DFT results

| Crystal | Space group | System | Theory | Remark | E_f [eV atom⁻¹] |
|---|---|---|---|---|---|
| HfGe₅N₄O₆ | Cm, #8 | - | LDA | doubtful: it includes the strain energy of another functional's geometry | -1.44 |
| Sc3InGa2N6 | Cm | - | PET-OMat-S (machine-learned potential) | - | -0.91 |
| Hg₃AsSe₃SI | P6₃mc, #186 | freestanding sheet, thickness 1 layer | PBEsol+D3(BJ) | doubtful: it includes the strain energy of another functional's geometry | -0.04 |
| Ti₂Sn₂S₄Te₃Se | - | freestanding sheet | PBE | - | -0.63 |